Simulation summary

Within PET-OMat-S (machine-learned potential), HgZnSeTe (#38) is found to have a lowest zone-center optical phonon frequency (negative if imaginary) of -89.00 cm⁻¹.
CuSn3O4 (P4mm) was studied in rev-vdW-DF2, where its D(E) averaged from about 0.2 eV below to about 0.2 eV above E_F equals 0.215 states/eV per atom.
K2TiAs2 (Ibam) was studied in PBEsol, where its calculated E_g equals 0.30 eV.
ZrGe3O8 (Cmmm) was studied in MACE-MPA-0 (machine-learned potential), where its bulk modulus K equals 184 GPa.
MgZnO₂ (#166) (+3% [11-20] uniaxial strain, lateral dimensions fixed) was studied in PBEsol (remark: without LO-TO splitting), where its highest Γ-point phonon frequency equals 592 cm⁻¹.
Within rVV10, ScBN₂ (#164) is found to have a calculated E_g of 0.00 eV.
Within rev-vdW-DF2, WSSe (#187) (P-6m2-type order, 35% pairs of dissimilar atoms) (remark: doubtful: it includes the strain energy of another functional's geometry) is found to have an enthalpy of formation of -0.78 eV atom⁻¹.
BeGa₂P₂S (#187) was studied in r2SCAN, where its crystal density equals 3.520 g/cc, its mean nearest-neighbour distance equals 2.253 Å, its lattice constant a equals 3.752 Å, its c lattice constant equals 9.380 Å and its average nearest-neighbor distance at the 6-coordinate Ga site equals 2.568 Å.